{"compound": "hydroxylated hexagonal La2O3(0001), with 10.0 OH per nm²", "system": "reaction O-H* + ZrCp(NMe2)3 → O-Zr(C5H5)(NMe2)2* + HNMe2 (first ligand exchange), 1.20 nm² cell", "method": "HSE06-D3(BJ)//r2SCAN+rVV10", "remark": "r2SCAN+rVV10 missed its lab check on barriers", "activation barrier relative to the adsorbed state [eV]": 0.28, "transition-state energy relative to the separated reactants [eV]": -1.37, "reverse barrier from the adsorbed products [eV]": 0.85, "overall barrier height, largest energy difference between any state and a later, higher one, counting desorption [eV]": 0.58}
{"compound": "gas-phase reaction SbH2(OiPr) → SbH3 + Me2CO", "method": "r2SCAN-D4//PBE0-D3(BJ)", "remark": "not checked against measurements", "ΔrH(298 K) [kJ/mol]": 46.6}
{"compound": "wurtzite aluminum nitride", "system": "interstitial C, trigonal C_3v center, charge q = +4", "method": "PBEsol at r2SCAN's lattice", "average C–N bond length over 3 bonds to the defect C [Å]": 1.387}
{"compound": "CH2CCHC on the Al/Ir-terminated (110) surface of IrAl", "method": "rev-vdW-DF2", "closest C(ads)–Ir(surf) contact [Å]": 2.02, "closest C(ads)–Al(surf) contact [Å]": 2.02, "longest C–C bond in the adsorbed species [Å]": 1.49, "longest C-H bond length in the adsorbate [Å]": 1.10}
{"compound": "silicon (001) (clean, 2x1 reconstruction)", "system": "band of the umbrella of CH3 bonded to Si (one mode per cell) at the reacting site after the step SiH3CH3(g) → SiH2CH3* + H* (at the two atoms of one dimer (bare Si and bare Si)), computational cell 2.4 nm² in area", "method": "rev-vdW-DF2", "remark": "the product may have lower forms", "ω_harm [cm-1]": 1235}
{"compound": "zinc-blende aluminum arsenide", "space_group": "F-43m", "system": "O substituting for As neighboring interstitial H, charge 0, Cs symmetry, local vibrational mode: the highest of 10 found about its light atoms, mainly a stretch of Al-H", "method": "DFT-r2SCAN", "remark": "further local modes may be missing; rough, as the stretch pulls hard on its neighbours", "H→D isotope shift of the defect's harmonic vibrational frequency [cm-1]": -463.0, "harmonic H/D frequency ratio with the defect's H replaced by D": 1.401}
{"compound": "pristine Cu(111)", "system": "reaction RuO4 → RuO3* + O* at a full inhibitor layer of butylamine (bound by BuNH2 → C4H10N* + ½ H2; 6.1 per nm²), 1.48 nm² of surface per supercell", "method": "r2SCAN+rVV10", "remark": "not checked against measurements; from a constrained structure, not a true saddle; the top may be a constrained point on the way into the layer", "transition-state energy relative to the separated reactants [eV]": 0.40, "increase in TS energy caused by the inhibitor, relative to the uninhibited surface, each at its best site [eV]": 3.21}
{"compound": "gaseous RuMe2", "system": "name: dimethylruthenium", "method": "r2SCAN-D4//ωB97X-D3(BJ)", "remark": "the singlet is spin-contaminated, so the true gap is probably about twice this", "singlet–triplet electronic energy gap (E_S − E_T) [eV]": 0.34}